Computed values

When a neutral Ni-on-Co antisite in Ti2CoNi2Si4 (space group P3m1) (36-atom cell, from the pure elements) is calculated with MACE-MPA-0 (machine-learned potential), the defect formation energy is 0.0 eV.
When a neutral S vacancy (site 4 of 4) in Cu4MnSi2S7 (space group P1) (28-atom cell, from the pure elements) is calculated with PBEsol, the defect formation energy is 2.6 eV.
When a neutral vacancy on the Ag sublattice (VAg) in AgIn$_4$ (space group I4/mmm) (supercell of 25 atoms, under silver-rich conditions) is calculated with LDA (remark: doubtful: it includes the strain energy of another functional's geometry), the defect formation energy is 0.2 eV.
When a neutral Ga vacancy (next to 2 As and 2 Sb) in Ga2Al6As5Sb3 (space group Cm) (32-atom cell, from the pure elements) is calculated with r2SCAN (remark: doubtful), the defect formation energy is 2.9 eV.
We ran HSE06 on a neutral Sc antisite on the Rh site (ScRh) in ScRhCu$_4$ (space group F$\bar{4}$3m) (24-atom supercell, referenced to the pure elements) (remark: doubtful: it includes the strain energy of another functional's geometry) and found that its defect formation energy is 0.7 eV.
When a neutral vacancy on the O sublattice (VO) in α-cristobalite GeO$_2$ (space group P4$_1$2$_1$2) (supercell of 24 atoms, under germanium-rich conditions) is calculated with PBEsol, the defect formation energy is 0.6 eV.
When a neutral vacancy on the Cs sublattice (VCs) in CsNa$_2$As (space group Pmmn) (32-atom supercell, referenced to the pure elements) is calculated with PET-OMat-S (machine-learned potential), the defect formation energy is 1.1 eV.
We ran r2SCAN+SOC on a neutral vacancy on the Ir sublattice (VIr) (site 3 of 3) in La$_2$Ir$_4$Sn$_3$Ge (space group P$\bar{4}$m2) (30-atom supercell, referenced to the pure elements) (remark: doubtful: it includes the strain energy of another functional's geometry) and found that its defect formation energy is 0.8 eV.
We ran r2SCAN+SOC on a neutral vacancy on the In sublattice (VIn) (next to 8 Hf and 4 In) in Hf$_5$In$_3$ (space group Cmmm) (supercell of 32 atoms, under indium-rich conditions) (remark: doubtful: it includes the strain energy of another functional's geometry) and found that its defect formation energy is 2.2 eV.
When a neutral vacancy on the Te sublattice (VTe) (site 2 of 5) in Cd$_2$Zn$_4$SeTe$_5$ (space group P3m1) (36-atom supercell, referenced to the pure elements) is calculated with mBEEF (remark: doubtful: it includes the strain energy of another functional's geometry), the defect formation energy is 3.1 eV.
We ran PET-OMAD-S (machine-learned potential) on a neutral vacancy on the P sublattice (VP) (next to 6 Hf and 3 Ti) in HfTiP (space group P31m) (27-atom supercell, referenced to the pure elements) and found that its defect formation energy is 4.7 eV.
We ran r2SCAN+SOC on a neutral vacancy on the Sb sublattice (VSb) in Pd$_2$AuSnSb (space group P3m1) (30-atom supercell, referenced to the pure elements) (remark: doubtful: it includes the strain energy of another functional's geometry) and found that its defect formation energy is 1.1 eV.
When a neutral Se interstitial in NbMo3Se6Te2 (space group P3m1) (36-atom cell, from the pure elements) is calculated with LDA (remark: doubtful: it includes the strain energy of another functional's geometry), the defect formation energy is 0.6 eV.
We ran r2SCAN+D3(BJ)-ATM on a neutral Zr-on-Hf antisite (site 1 of 2) in Hf2Zr2TiSe10 (space group P3m1) (45-atom cell, from the pure elements) and found that its defect formation energy is -0.1 eV.
We ran rVV10 on a neutral Ga interstitial in InGa7Se4S4 (space group Pm) (32-atom cell, from the pure elements) and found that its defect formation energy is 1.5 eV.
When a neutral Si antisite on the Zn site (SiZn) in CaAgZnSi$_2$ (space group I$\bar{4}$m2) (25-atom supercell, referenced to the pure elements) is calculated with LDA (remark: doubtful: it includes the strain energy of another functional's geometry), the defect formation energy is 1.0 eV.